Calculated properties

| Compound | Symmetry | System | Method | Average DOS within approximately ±0.4 eV of the Fermi level [states/eV per atom] |
|---|---|---|---|---|
| Ge$_{3}$C$_{2}$ | Imm2 | - | DFT (LDA) | 0.070 |
| intermetallic Ca$_{4}$MgAg$_{5}$ | P4/mmm | strontium on the calcium site (8-fold site), 1 in 16 | DFT-r2SCAN | 0.540 |